Within r²SCAN+rVV10, triclinic C$_{23}$H$_{14}$O (space group P$\bar{1}$, triclinic) is found to have a distance to the next valence band of 0.13 eV.

Within DFT-r2SCAN, monoclinic K$_2$CAsPO$_7$ (space group P2$_1$/m, monoclinic) is found to have a distance to the next valence band of 0.00 eV.

Within DFT-r2SCAN, aluminate sodalite Sr$_4$Al$_6$WO$_{16}$ (space group I$\bar{4}$3m, cubic) is found to have a distance to the next valence band of 0.42 eV.

monoclinic ordered Rb$_{0.5}$Li$_{0.5}$MgCl$_3$ (space group C2/c, monoclinic) was studied in r²SCAN+rVV10, where its distance to the next valence band equals 0.00 eV.

Within r²SCAN+rVV10, C14H13ClO4 (space group P-1) is found to have a distance to the next valence band of 0.10 eV.

monoclinic K$_2$HfSe$_3$ (space group C2/m, monoclinic) was studied in r²SCAN+rVV10, where its distance to the next valence band equals 0.00 eV.

Within DFT-r2SCAN, cubic LiGaRh$_4$O$_8$ (space group F$\bar{4}$3m, cubic) is found to have a distance to the next valence band of 0.00 eV.

Within r²SCAN+rVV10, triclinic C$_4$H$_{12}$Cl$_3$N$_4$O$_2$Rh (space group P$\bar{1}$, triclinic) is found to have a distance to the next valence band of 0.02 eV.